{"formula": "(La₂O₃)₀.₅₃₆(HfO₂)₀.₄(Ta₂O₅)₀.₀₆₄ glass", "xc": "DFT-r2SCAN", "remark": "a learned potential made the glass", "low-frequency dielectric constant": 24.8}
{"formula": "(SnO₂)₀.₆₃(GeO₂)₀.₂₇(ZnO)₀.₁ glass", "xc": "DFT-r2SCAN", "remark": "a learned potential made the glass", "low-frequency dielectric constant": 14.1}
{"formula": "(Ta₂O₅)₀.₄₂₅(SiO₂)₀.₅₀₇(Nb₂O₅)₀.₀₆₇ glass", "xc": "DFT-r2SCAN", "remark": "a learned potential made the glass", "low-frequency dielectric constant": 12.7}
{"formula": "Ge₃₂Te₂₉Se₃₉ glass", "xc": "DFT-r2SCAN", "remark": "a learned potential made the glass", "low-frequency dielectric constant": 13.8}
{"formula": "amorphous In94Ge6 oxide", "xc": "DFT-r2SCAN", "remark": "a learned potential made the glass", "low-frequency dielectric constant": 17.7}
{"formula": "(Ta₂O₅)₀.₆₃₉(TiO₂)₀.₂₇₉(HfO₂)₀.₀₈₂ glass", "xc": "DFT-r2SCAN", "remark": "a learned potential made the glass", "low-frequency dielectric constant": 19.4}
{"formula": "(Ga₂O₃)₀.₆₈(In₂O₃)₀.₃₂ glass", "xc": "DFT-r2SCAN", "remark": "a learned potential made the glass", "low-frequency dielectric constant": 13.6}
{"formula": "(HfO₂)₀.₇₄₆(Al₂O₃)₀.₁₃(MgO)₀.₁₂₄ glass", "xc": "DFT-r2SCAN", "remark": "a learned potential made the glass", "low-frequency dielectric constant": 17.9}
{"formula": "(Ga₂O₃)₀.₃₈(SiO₂)₀.₄₅(In₂O₃)₀.₁₇₁ glass", "xc": "DFT-r2SCAN", "remark": "a learned potential made the glass", "low-frequency dielectric constant": 9.24}
{"formula": "Si₄₆H₂₇C₁₄N₁₃ glass (ρ = 2.032 g/cm³)", "xc": "DFT-r2SCAN", "remark": "a learned potential made the glass", "low-frequency dielectric constant": 7.87}
{"formula": "amorphous Si51Al37Zr12 oxide", "xc": "DFT-r2SCAN", "remark": "a learned potential made the glass", "low-frequency dielectric constant": 6.60}
{"formula": "amorphous In90Zn10 oxide", "xc": "DFT-r2SCAN", "remark": "a learned potential made the glass", "low-frequency dielectric constant": 15.5}